DFT results

1. free-standing (10-11) film of 6 cation layers cut from hexagonal (P-3m1) La2O3, indices based on a 3.9 × 3.9 × 6.1 Å unit cell, 2×1 supercell, coverage of 3 HF per 55 Å² on each side: r2SCAN on r2SCAN+rVV10 geometries (remark: not checked against measurements; sensitive to the arrangement of H) absolute difference in E_vac between the top and bottom surfaces 0.01 eV
2. unsupported 4-cation-layer Hf0.5Zr0.5O2 (110) slab cleaved from the centrosymmetric orthorhombic Pbcn phase, cations ordered in alternating Hf and Zr planes, 3 H2O added to each face of the 39 Å² surface cell, Miller indices for a 5.0 × 5.7 × 5.2 Å cell: PBEsol on r2SCAN+rVV10 geometries (remark: not checked against measurements; it may have no barrier to the lower form; some molecules are loosely bound and turn easily; sensitive to the arrangement of H; only metastable) absolute difference in E_vac between the top and bottom surfaces 0.52 eV